gaseous Pd(mmp)2, mmp: 1-methoxy-2-methyl-2-propoxo by PBE0-D3(BJ) => smallest Pd-O interatomic distance, central atom to ligand 1.971 Å, upper end of the range of central Pd to ligand O distances 2.042 Å, q(Pd) of the central atom, IAO 0.83 e, QTAIM atomic charge q(Pd) at the central atom 0.93 e